Calculated properties

compound & space group & case & method & remark & result & experiment \\
\hline
RhSCl & P3m1, No. 156 & - & AMSET (on r2SCAN's bands) & - & electron mobility μ$_{n}$ in the solar cell 18.1 cm²/Vs; hole mobility in the cell 9.2 cm²/Vs & - \\
Ca2RuIn & Pmma & - & r2SCAN & - & net magnetization 0.0 μB per atom & - \\
Ba$_{2}$PF & Pca2$_{1}$, No. 29 & - & r2SCAN & - & volumetric mass density 4.53 g cm⁻³; energy relative to the most stable decomposition products 44 meV atom⁻¹; energy of cohesion 4.39 eV per atom & - \\
NiAgZnBi$_{2}$ & P4/nmm, No. 129 & - & r2SCAN+rVV10 & - & net magnetization 0.0 μB per atom & - \\
TiTaCo$_{6}$ & Fm-3m, No. 225 & - & r2SCAN & - & modulus of rigidity 56 GPa; tensile modulus 155 GPa & - \\
In$_{5}$As$_{11}$O$_{24}$ & C2, No. 5 & - & r2SCAN+rVV10 & - & volumetric mass density 5.33 g cm⁻³; energy relative to the most stable decomposition products 33 meV atom⁻¹; energy of cohesion 4.34 eV per atom & - \\
Zn$_{2}$InCrS$_{5}$ & P6$_{3}$/mmc, No. 194 & - & r2SCAN+rVV10 & the magnetic order is undecided & net magnetization 0.3 μB per atom & - \\
Cd$_{2}$FeOsO$_{6}$ & P2$_{1}$/c, No. 14 & - & r2SCAN+U & - & bulk elastic modulus 198 GPa & - \\
Cs$_{10}$Rb$_{2}$TiPb$_{5}$Sn$_{3}$S$_{4}$ & P-1, No. 2 & - & HSE06 & - & calculated E$_{g}$^dir 1.47 eV & - \\
ScCrTe$_{2}$ & P-3m1, No. 164 & - & r2SCAN & - & formation energy -0.9 eV per atom & - \\
Fe$_{2}$HfO$_{5}$ & Cmcm, No. 63 & - & HSE06 & - & calculated electronic band gap 3.8 eV & - \\
BaMnSc$_{2}$S$_{5}$ & Amm2, No. 38 & - & r2SCAN & - & volume per atom 23 A^3/atom & - \\
MoRh$_{7}$ & P-6m2, No. 187 & - & r2SCAN & - & net magnetization 0.0 μB per atom & - \\
Ru$_{3}$Rh & P6$_{3}$/mmc, No. 194 & - & PBEsol & - & bulk elastic modulus 332 GPa & - \\
Zn$_{2}$O & P-4m2, No. 115 & - & r2SCAN & - & formation energy -1.1 eV per atom & - \\
BeSnBi2 & P-3m1 & - & r2SCAN+rVV10 & - & volumetric mass density 7.81 g cm⁻³; energy relative to the most stable decomposition products 146 meV atom⁻¹; energy of cohesion 2.97 eV per atom; electronic density of states at the Fermi level N(E$_{F}$) 0.23 per eV per atom & - \\
SrO & P6$_{3}$/mmc, No. 194 & - & r2SCAN & - & modulus of rigidity 49 GPa; tensile modulus 124 GPa & SrO (Fm-3m): shear modulus 58.1 GPa (298 K), Young's modulus 142.3 GPa (300 K, Hill average of single-crystal elastic constants) \\
Mn$_{3}$Co$_{6}$Ge$_{2}$P & Immm, No. 71 & - & r2SCAN & - & bulk elastic modulus 219 GPa & - \\
chalcopyrite ZnGeSb$_{2}$ & - & (1 1 2)-oriented surface & r2SCAN+rVV10 & may be polar & surface energy 0.7 J/m2 & - \\
Mg$_{8}$VO$_{9}$ & P-3m1, No. 164 & - & r2SCAN+U & - & maximum atomic magnetic moment μ$_{max}$ 2.17 μB; magnetization 0.00 T; energy of the lowest non-ferromagnetic order relative to the ferromagnetic state -292 meV per magnetic atom & - \\
Li$_{4}$Mn$_{8}$Fe$_{3}$GaO$_{16}$ & P-4m2, No. 115 & - & r2SCAN+U, by a search for non-collinear orders & - & net magnetic moment (non-collinear calculation) 7.27 μB per formula unit & - \\
ordered Mg$_{0.25}$Cd$_{0.5}$Zn$_{0.25}$Te & I-42m, No. 121 & - & HSE06 & - & net magnetization 0.0 μB per atom & - \\
CsInSiO4 & R3 & - & r2SCANh & - & calculated electronic band gap 4.7 eV & - \\
full-Heusler Fe2TiGe & Fm-3m & - & r2SCAN & - & bulk elastic modulus 233 GPa & - \\
Cd$_{2}$Ga$_{3}$P$_{3}$Se$_{2}$ & Cmc2$_{1}$, No. 36 & spin polarisation off & r2SCAN+rVV10 & - & formation energy -0.6 eV per atom & - \\
ZrSnW$_{2}$N$_{6}$ & P4/mmm, No. 123 & - & r2SCAN+rVV10 & - & calculated electronic band gap 0.0 eV & - \\
Ni3HfO5 & Pc & - & r2SCAN+U & - & formation energy -2.1 eV per atom & - \\
ScBN$_{2}$ & I-42d, No. 122 & - & r2SCAN & - & calculated electronic band gap 1.5 eV & - \\
SrFe$_{2}$S$_{4}$ & I422, No. 97 & - & r2SCAN & - & calculated electronic band gap 1.2 eV & - \\
TiV$_{2}$Al & F-43m, No. 216 & - & r2SCAN & - & formation energy -0.2 eV per atom & - \\
ZrNbMoN$_{5}$ & Pnma, No. 62 & - & PET-MAD, harmonic, on a structure that the potential relaxed and DFT didn't & - & lowest zone-center optical phonon frequency (MLIP, imaginary shown as negative) -56 cm^-1; ω$_{max}$(Γ) (MLIP, no LO-TO splitting) 956 cm^-1; lowest phonon frequency at cell-doubling wavevectors from a machine-learning potential (negative if imaginary) -53 cm^-1; wavenumber of the largest imaginary mode from a machine-learned force field (written as negative, 0 if absent) -56 cm^-1; MLIP maximum phonon frequency 956 cm^-1 & - \\
chlormanganokalite (K$_{4}$MnCl$_{6}$) & - & (01-12)-oriented surface & r2SCAN+U+rVV10 & - & surface energy 0.4 J/m2 & - \\